Calculated properties

1. SrB4S7 in Pmn21, As substituting for S (site 4 of 4), 7.14% As: GGA-PBEsol net spin moment of the cell 1.001 μB, largest spin moment on one atom 0.339 μB